Formula & Symmetry & Theory & E$_f$ [eV/atom] \\
\hline
Li$_2$Nb$_8$Rh$_7$Pt$_2$ & I4/mmm, no. 139 & DFT-r2SCAN & -0.48 \\